Computed values

## tetragonal Mg2 Pt1 Sn1 (P4/mmm)
vdW-DF2 results
volume: 21.6 Å³ per atom

## trigonal As2 Au1 La1 Zn1 (11-20) surface (P3m1), t_film = 8.6 Å
r2SCAN+SOC results
electron affinity: 3.19 eV

## monoclinic S5 Se1 Zn6 (C2), neutral S vacancy (V_S) (site 3 of 3), 36 atoms per supercell, pure elements as reference
DFT-HSE06 results
formation energy: 3.89 eV

## orthorhombic Al4 Ga1 P2 Sb3 (Imm2), neutral Sb vacancy (V_Sb) (next to 4 Al), 30-atom simulation cell
DFT-r2SCAN results
net spin moment of the cell: 1 μB
largest spin moment on one atom: 0.203 μB

## mitrofanovite Pt3Te4 (R-3m), (11-20) surface, 4.0 Å film
MS-B86bl results
remark: doubtful: it includes the strain energy of another functional's geometry
surface energy: 0.66 J/m²

## rhombohedral Co1 Pd1 Rh2 Sc4 (10-10) surface (R-3m), t_film = 5.2 Å
DFT-r2SCAN results
surface energy: 1.75 J/m²

## monoclinic At1 Cd1 Cl1 (C2)
DFT-PBEsol results
mean electron effective mass: 0.28 electron masses

## tetragonal Ag1 Au1 Cl6 Fr2 (100) surface (I4/mmm), t_film = 3.6 Å
HISS results
electron affinity: 4.38 eV

## hexagonal Co2 Pd1 (10-10) surface (P-62m), t_film = 3.9 Å
PBEsol+DMFT results
largest lasting moment of a d shell in the paramagnet: 1.816 μB
largest instantaneous moment of a d shell: 1.949 μB

## rhombohedral Br1 Mo3 S3 (R-3), neutral Mo-on-Br antisite defect (Mo_Br), 28 atoms per supercell, pure elements as reference
DFT-PBEsol results
formation energy: 5.30 eV

## hexagonal Al3 Ga2 Sn1 Sr5 (P-6m2), substitutional Si impurity at the Ga site (Si_Ga), sublattice concentration 1/6
DFT-r2SCAN results
density of states within about 0.4 eV of the Fermi level: 0.301 states/eV per atom

## orthorhombic Al2 La1 Rh1 (Cmcm)
r2SCAN+SOC results
volume: 20.7 Å³ per atom

## HfPtGa (P-62c), In substituting for Ga, 1 in 12
r2SCAN+SOC results
density of states within about 0.4 eV of the Fermi level: 0.279 states/eV per atom

## monoclinic Cd2 S5 Se3 Te2 Zn8 (C2)
mBEEF results
remark: doubtful: it includes the strain energy of another functional's geometry
formation energy: -0.71 eV per atom

## monoclinic S5 Se5 Ta2 W3 (Cm), neutral S-on-Se antisite defect (S_Se) (site 1 of 5), 30 atoms per supercell, pure elements as reference
r2SCAN+D3(BJ)-ATM results
formation energy: -0.53 eV

## tetragonal As4 Nb5 Pd4 (110) surface (I4/m), t_film = 7.4 Å
DFT-PBEsol results
surface energy: 1.59 J/m²

## Ce2Ni2Sn (Immm), (010) surface, 5.8 Å film
DFT-PBEsol results
work function: 4.07 eV

## NaAcTe2 (R-3m), neutral Ac interstitial, 28-atom cell
HSEsol results
remark: doubtful: a label or description may not fit the structure that was computed
calculated widest gap near the Fermi level: 1.626 eV

## tetragonal Cs2 O4 U1 (I4/mmm)
DFT-HSE06 results
calculated band gap: 3.75 eV

## Sc2ZnO4 (Fd-3m)
DFT-PBEsol results
bulk modulus: 162 GPa

## orthorhombic S2 Sc2 Se1 (100) surface (Immm), t_film = 14.9 Å
HSE12s results
calculated band gap: 2.06 eV

## tetragonal Al1 Pd6 Ta1 (P4/mmm), neutral O interstitial (O_i), 32 atoms per supercell, pure elements as reference
DFT (LDA) results
remark: doubtful: it includes the strain energy of another functional's geometry
formation energy: -0.85 eV

## Cu3Sn (P63/mmc), Ga substituting for Cu, 1 in 18
DFT-PBEsol results
remark: doubtful
substitution energy: 0.33 eV

## cubic Cd1 Li2 Sb1 (Fm-3m)
DFT-r2SCAN results
volume: 19.4 Å³ per atom